Simulation summary

With ωB97X-D3(BJ), we obtain for an intermediate of the gas-phase ligand exchange Sc(acac)3 + BH3 → ScH(acac)2 + BH2OC(CH3)(CHC(CH3)(O)) (singlet, with both the old and the new bonds; acac: acetylacetonate) a B-O bond distance (bond that forms during the reaction) of 1.56 angstrom and a bond order (Mayer) of the B–O bond formed on going from reactants to products of 0.56.
With ωB97X-D3(BJ), we obtain for the gas-phase protolysis BBr(OCH3)2 + CH3OH → B(OCH3)3 + HBr a r_B–O (new bond in product 1) of 1.37 angstrom, a Mayer bond order of the new B-O bond in the first product of 1.31, a Hirshfeld charge of B in the first product of 0.30 e, a newly formed H–Br bond distance in product 2 of 1.42 angstrom and a Mayer bond order of the new H-Br bond in the second product of 0.99.
Calculations on the intermediate in the aqueous cleavage of the B-O bond of B(OH)2-OSi(OH)3 (a cluster model of borosilicate glass) by H3PO4 (1 further explicit water, etchant at 1 mol/L, associative path; at this point: adduct) with B3LYP-D4/C-PCM yield a length of the B–O bond to the leaving group of 1.449 angstrom.